With r2SCAN, we obtain for NiMnTi2N4 (P3m1) a maximum atomic magnetic moment μ_max of 3.43 Bohr magnetons, a volume magnetization μ0M of 0.28 T, an abs(P(EF)) of 74 % and an energy advantage of parallel spin alignment over the best alternative arrangement of -209 meV per magnetic atom.
With r2SCAN+U+rVV10, we obtain for MnWO4(SeO3) (R-3m, #166) a maximum atomic magnetic moment μ_max of 2.70 Bohr magnetons, a volume magnetization μ0M of 0.00 T and an energy advantage of parallel spin alignment over the best alternative arrangement of -9 meV per magnetic atom.